First-principles data

Formula & Symmetry & System & Method & Remark & Result & measured \\
\hline
Cs2Cd2O3 & P21/c & - & HSE06 hybrid DFT & - & calculated E_g^dir 2.12 eV & - \\
Y₃ThP₄ & Cmmm & - & r2SCAN+rVV10 & - & calculated band gap 0.00 eV & - \\
Ta & P42/mnm & no spin & r2SCAN meta-GGA & - & formation energy from the elements 0.16 eV per atom & - \\
Ca₂Au₄Zn₃(010) surface & Cmce & - & RPBE & - & RPBE-calculated hydrogen adsorption energy ΔE_H* -0.08 eV & - \\
Hf₄TiN₆ & Cmcm & - & r2SCAN meta-GGA & the magnetic order is undecided & site magnetic moment (max.) 0.35 Bohr magnetons; saturation magnetic polarisation J_s 0.00 T; magnitude of the spin polarisation P at the Fermi energy 0.00 %; FM stabilisation energy against the most favourable competing order -2 meV per magnetic atom & - \\
K₂(H₃PO₄)(SeO₄) & Pc & - & HSE06 hybrid DFT & - & calculated band gap 6.42 eV & - \\
Bi₂SnTe₄ & R3̄m & - & HSE06+D3 & - & formation energy from the elements -0.27 eV per atom & formation enthalpy = -170.5 kJ/mol (298 K, EMF) \\
TaGeSi(0001) surface & P3₂12 & - & r2SCAN meta-GGA & - & surface energy per unit area 2.15 J/m² & - \\